First-principles data

formula	space group	case	method	remark	result
BiGaTeO6	P312	(0001) surface	r2SCAN meta-GGA	-	semilocal electron affinity 2.46 eV; semilocal ionisation energy 5.35 eV
CsSn4S8	R-3m	-	r2SCAN+rVV10	-	bulk modulus 23 GPa
CaGeO3	C2/c	-	r2SCAN meta-GGA	without LO-TO splitting	highest zone-center phonon frequency 915 cm⁻¹
ilmenite-type manganese metastannate	-	-	r2SCANh	-	formation energy -1.93 eV per atom